First-principles data

We ran r2SCAN meta-GGA on In3Ga in Imm2 and found that its indium 5s occupation number per atom is 1.3, its occupied In 5s band centre relative to E_F is -4.49 eV, its indium 5p occupation number per atom is 1.7, its occupied In 5p band centre relative to E_F is -3.74 eV, its gallium 4s occupation number per atom is 1.4 and its occupied Ga 4s band centre relative to E_F is -5.21 eV.
When TlHSO4 in P2_1/c, No. 14 is calculated with r²SCAN+rVV10, the sulfur 3p occupation number per atom is 1.3, the occupied S 3p band centre relative to the VBM is -6.29 eV, the oxygen 2p occupation number per atom is 4.8 and the occupied O 2p band centre relative to the VBM is -3.10 eV.
We ran r2SCAN meta-GGA on Mg2Ni9P3 in C2/c, No. 15 and found that its nickel 3d occupation number per atom is 8.9, its occupied Ni 3d band centre relative to E_F is -2.20 eV, its phosphorus 3p occupation number per atom is 3.9 and its occupied P 3p band centre relative to E_F is -5.91 eV.
When La6Bi2PTe3 in C2/m is calculated with r²SCAN+rVV10, the lanthanum 5d occupation number per atom is 2.1, the lanthanum 4f occupation number per atom is 0.2, the occupied La 4f band centre relative to E_F is -2.05 eV, the bismuth 6s occupation number per atom is 1.5, the occupied Bi 6s band centre relative to E_F is -10.80 eV and the bismuth 6p occupation number per atom is 3.6.
We ran r2SCAN meta-GGA on Y3Au2Zn4 in C2/m and found that its yttrium 4d occupation number per atom is 2.4, its occupied Y 4d band centre relative to E_F is -2.24 eV, its gold 5d occupation number per atom is 9.6, its occupied Au 5d band centre relative to E_F is -4.98 eV, its zinc 3d occupation number per atom is 9.9 and its occupied Zn 3d band centre relative to E_F is -7.33 eV.
We ran r2SCAN meta-GGA on CsHB2P2O9 in P2_1/c, No. 14 and found that its cesium 5p occupation number per atom is 6.0, its occupied Cs 5p band centre relative to the VBM is -5.48 eV, its hydrogen 1s occupation number per atom is 0.4, its occupied H 1s band centre relative to the VBM is -7.83 eV, its boron 2p occupation number per atom is 1.1 and its occupied B 2p band centre relative to the VBM is -6.24 eV.
We ran r²SCAN+U on Ra2La2Mn4O11 in Cmmm, No. 65 and found that its oxygen 2p occupation number per atom is 5.1 and its occupied O 2p band centre relative to the VBM is -3.00 eV.
When Pd(BF4)F in P4/n is calculated with r2SCAN meta-GGA, the palladium 4d occupation number per atom is 8.2, the occupied Pd 4d band centre relative to the VBM is -1.81 eV, the boron 2p occupation number per atom is 0.8, the occupied B 2p band centre relative to the VBM is -7.37 eV, the fluorine 2p occupation number per atom is 5.6 and the occupied F 2p band centre relative to the VBM is -4.69 eV.
We ran r2SCAN meta-GGA on Pd2SnAs in P21/c and found that its palladium 4d occupation number per atom is 9.2, its occupied Pd 4d band centre relative to E_F is -3.71 eV, its tin 5s occupation number per atom is 1.5, its occupied Sn 5s band centre relative to E_F is -7.68 eV, its tin 5p occupation number per atom is 2.5 and its occupied Sn 5p band centre relative to E_F is -3.59 eV.
We ran r2SCAN meta-GGA on Cu2AgZn2Ga2 in C2/m and found that its copper 3d occupation number per atom is 9.8, its occupied Cu 3d band centre relative to E_F is -3.58 eV, its silver 4d occupation number per atom is 9.7, its occupied Ag 4d band centre relative to E_F is -5.71 eV, its zinc 3d occupation number per atom is 10 and its occupied Zn 3d band centre relative to E_F is -7.99 eV.
When C6H12Cl4N2O2Sn in P-1, No. 2 is calculated with r²SCAN+rVV10, the nitrogen 2p occupation number per atom is 4.1, the occupied N 2p band centre relative to the VBM is -5.32 eV, the hydrogen 1s occupation number per atom is 0.6, the occupied H 1s band centre relative to the VBM is -5.50 eV, the tin 5s occupation number per atom is 1.1 and the occupied Sn 5s band centre relative to the VBM is -6.84 eV.
We ran r²SCAN+rVV10 on C28H38Cl2Cu2N2P2PtS2 in P-1 and found that its copper 3d occupation number per atom is 9.6, its occupied Cu 3d band centre relative to the VBM is -1.36 eV, its carbon 2p occupation number per atom is 3.0, its occupied C 2p band centre relative to the VBM is -5.47 eV, its phosphorus 3p occupation number per atom is 2.4 and its occupied P 3p band centre relative to the VBM is -4.49 eV.
When ScZr3 in P63/mmc is calculated with r2SCAN meta-GGA, the scandium 3d occupation number per atom is 1.8, the occupied Sc 3d band centre relative to E_F is -1.21 eV, the zirconium 4d occupation number per atom is 3.1 and the occupied Zr 4d band centre relative to E_F is -1.27 eV.
We ran r2SCAN meta-GGA on Pb(SCN)Cl in Pnma, No. 62 and found that its lead 6s occupation number per atom is 2.0, its occupied Pb 6s band centre relative to the VBM is -6.29 eV, its lead 6p occupation number per atom is 1.0, its occupied Pb 6p band centre relative to the VBM is -3.17 eV, its carbon 2p occupation number per atom is 2.1 and its occupied C 2p band centre relative to the VBM is -4.04 eV.
We ran r2SCAN meta-GGA on K5InMo4O16 in C2/c, No. 15 and found that its molybdenum 4d occupation number per atom is 3.4, its occupied Mo 4d band centre relative to the VBM is -3.34 eV, its oxygen 2p occupation number per atom is 4.8 and its occupied O 2p band centre relative to the VBM is -1.68 eV.
We ran r2SCAN meta-GGA on Y2Rh6BC in Fm-3m, No. 225 and found that its yttrium 4d occupation number per atom is 1.9, its occupied Y 4d band centre relative to E_F is -2.83 eV, its rhodium 4d occupation number per atom is 8.2, its occupied Rh 4d band centre relative to E_F is -2.63 eV, its boron 2p occupation number per atom is 2.4 and its occupied B 2p band centre relative to E_F is -4.34 eV.
We ran r²SCAN+rVV10 on CsKHgS2 in Cmme and found that its sulfur 3p occupation number per atom is 5.1 and its occupied S 3p band centre relative to the VBM is -0.97 eV.
We ran r²SCAN+rVV10 on CaGeBi in Cmcm and found that its germanium 4s occupation number per atom is 1.6, its occupied Ge 4s band centre relative to E_F is -8.35 eV, its germanium 4p occupation number per atom is 3.3, its occupied Ge 4p band centre relative to E_F is -2.70 eV, its bismuth 6s occupation number per atom is 1.9 and its occupied Bi 6s band centre relative to E_F is -10.96 eV.
We ran r2SCAN meta-GGA on LaAsS in I4/mmm, No. 139 and found that its lanthanum 5d occupation number per atom is 1.9, its lanthanum 4f occupation number per atom is 0.2, its occupied La 4f band centre relative to E_F is -1.86 eV, its arsenic 4s occupation number per atom is 1.7, its occupied As 4s band centre relative to E_F is -10.19 eV and its arsenic 4p occupation number per atom is 3.4.
We ran r²SCAN+rVV10 on Ba3O2Br2 in C2/m and found that its barium 5p occupation number per atom is 6.0, its occupied Ba 5p band centre relative to the VBM is -11.25 eV, its oxygen 2p occupation number per atom is 5.5, its occupied O 2p band centre relative to the VBM is -0.86 eV, its bromine 4p occupation number per atom is 5.8 and its occupied Br 4p band centre relative to the VBM is -2.85 eV.
We ran r2SCAN meta-GGA on ZrTi2Ga4 in I4/mmm, No. 139 and found that its gallium 4p occupation number per atom is 2.3 and its occupied Ga 4p band centre relative to E_F is -3.19 eV.
When Sc6InAs2Se3 in C2/m, No. 12 is calculated with r2SCAN meta-GGA, the scandium 3d occupation number per atom is 1.9, the occupied Sc 3d band centre relative to E_F is -2.84 eV, the indium 5s occupation number per atom is 1.3, the occupied In 5s band centre relative to E_F is -5.75 eV, the indium 5p occupation number per atom is 2.6 and the occupied In 5p band centre relative to E_F is -1.60 eV.
When Y2InBi in Cmcm, No. 63 is calculated with r²SCAN+rVV10, the yttrium 4d occupation number per atom is 1.9, the occupied Y 4d band centre relative to E_F is -2.02 eV, the indium 5s occupation number per atom is 1.1, the occupied In 5s band centre relative to E_F is -5.67 eV, the indium 5p occupation number per atom is 2.5 and the occupied In 5p band centre relative to E_F is -1.86 eV.
We ran r2SCAN meta-GGA on ErPS in Pnma, No. 62 and found that its erbium 5d occupation number per atom is 2.0, its phosphorus 3p occupation number per atom is 3.5, its sulfur 3p occupation number per atom is 4.7 and its occupied S 3p band centre relative to the VBM is -2.98 eV.